{"compound": "trigonal ordered W0.75Mo0.25Se0.75Te1.25", "space_group": "P3m1", "system": "Sb-on-W substitution (Sb_W) (next to 6 Se), substituted fraction x = 1/9", "method": "r²SCAN", "remark": "doubtful: it includes the strain energy of another functional's geometry", "ΔE_sub [eV]": 2.83}
{"compound": "YScHg4", "space_group": "P-1", "method": "GGA-PBEsol", "remark": "doubtful: the cells may differ in a second way, such as a distortion that only some of them made, so their differences needn't come from the stated change", "lattice parameter a [Å]": 3.450, "lattice parameter b [Å]": 6.073, "length of lattice vector c [Å]": 6.929}
{"compound": "NbNi", "space_group": "P4/nmm", "method": "r2SCAN+rVV10", "density of electronic states g(E) within roughly 0.4 eV on either side of the Fermi level [states/eV per atom]": 0.655}
{"compound": "monoclinic ZnCdHg4Se2Te4", "space_group": "C2", "method": "r²SCAN", "V/N [Å³ per atom]": 30.5}
{"compound": "tetragonal Ni6AuCu2Sn3", "space_group": "I4/mmm", "system": "neutral antisite Sn on the Cu sublattice (Sn_Cu), 24-atom supercell, referenced to the pure elements", "method": "r2SCAN+rVV10", "E_f [eV]": 0.84}
{"compound": "rhombohedral CsMgH3", "space_group": "R-3m", "system": "O-on-H substitution (O_H) (site 1 of 2), 11.1% O doping", "method": "PBEsol+SOC", "net spin magnetisation per cell [μB]": 0.974, "highest spin moment of any atom [μB]": 0.228, "maximum on-site orbital magnetic moment (absolute value) [μB]": 0.003}
{"compound": "orthorhombic TaIrSi", "space_group": "Pnma", "system": "(110)-oriented surface, 6.5 Å thick film", "method": "DFT-LDA", "density of electronic states g(E) within roughly 0.2 eV on either side of the Fermi level [states/eV per atom]": 0.648}
{"compound": "rhombohedral ordered NiTe0.5Se1.5", "space_group": "R-3m", "system": "two-dimensional (2D) nanosheet, 1L", "method": "optPBE-vdW", "work function φ [eV]": 4.99}
{"compound": "CdZnSeTe", "space_group": "I212121", "system": "Hg substituting for Zn, 1 in 8", "method": "r²SCAN", "ΔE_sub [eV]": 1.00}
{"compound": "pyrite-type GeN2", "method": "r²SCAN", "calculated band gap Eg [eV]": 2.94}
{"compound": "samarium orthovanadate", "system": "(101)-oriented slab, thickness t ≈ 9 Å", "method": "GGA-PBEsol", "work function φ [eV]": 5.43}
{"compound": "KAgCO3", "space_group": "Pcca", "method": "r2SCANh", "calculated largest energy gap near the Fermi level [eV]": 3.538, "calculated HOMO-LUMO energy gap ΔEHL [eV]": 3.538}
{"compound": "trigonal Ti3Pt2NiGe3", "space_group": "P3m1", "method": "r²SCAN", "formation energy from the elements [eV per atom]": -0.88}
{"compound": "K2NiF6", "space_group": "Fm-3m", "system": "(110) surface, 11.4 Å film", "method": "GGA-PBEsol", "specific surface energy [J/m²]": 0.19}
{"compound": "Ba2OsInO6", "space_group": "Fm-3m", "system": "Sr substituting for Ba, 1 in 8", "method": "HSE", "remark": "not the ground state", "ΔE_sub [eV]": 0.16}
{"compound": "trigonal ordered Ga0.75Al0.25Te0.25Se0.75", "space_group": "P3m1", "system": "neutral Al-site vacancy (V_Al) (next to 1 Ga and 3 Te), 64-atom supercell, referenced to the pure elements", "method": "DFT-LDA", "remark": "doubtful: it includes the strain energy of another functional's geometry", "E_f [eV]": 2.13}
{"compound": "tetragonal Nb5Mo4Fe", "space_group": "P4/mmm", "system": "(101)-oriented surface, 9.3 Å thick film", "method": "HSE", "calculated band gap Eg [eV]": 0.00}
{"compound": "tetragonal Sr3Co2O4Cl2", "space_group": "I4/mmm", "method": "r²SCAN", "formation energy from the elements [eV per atom]": -2.27}
{"compound": "tetragonal CaRh2GeP", "space_group": "I4mm", "system": "neutral antisite P on the Ge sublattice (P_Ge), 25-atom supercell, referenced to the pure elements", "method": "HSE", "remark": "doubtful: it includes the strain energy of another functional's geometry", "E_f [eV]": -0.14}
{"compound": "cubic Ti3Mo", "space_group": "Fm-3m", "method": "PET-OMat-S (machine-learned potential)", "elastic-constant Debye temperature TD [K]": 84.97, "measured": "Ti0.75Mo0.25 (alloy, bcc (β), Im-3m): Debye temperature 320 K (calorimetric, low-temperature specific heat)"}
{"compound": "monoclinic InSeF", "space_group": "C2/m", "method": "PET-MAD-S 1.6+D3(BJ) (machine-learned potential)", "formation energy from the elements [eV per atom]": -1.60}
{"compound": "Y2VIrRh2", "space_group": "C2/m", "method": "r²SCAN", "mean interatomic distance between iridium and its 12 nearest neighbouring atoms [Å]": 2.897, "mean interatomic distance between rhodium and its 12 nearest neighbouring atoms [Å]": 2.898}
{"compound": "monoclinic GeSbSe", "space_group": "C2/m", "system": "two-dimensional (2D) nanosheet, 1L", "method": "rev-vdW-DF2", "VBM depth below vacuum [eV]": 4.74}
{"compound": "orthorhombic La5AuSn2", "space_group": "Pbam", "method": "HSE", "formation energy from the elements [eV per atom]": -0.78}